Compound	Symmetry	Theory	Heat of formation [eV atom⁻¹]
GaCuAg4As	#123	DFT-r2SCAN	0.1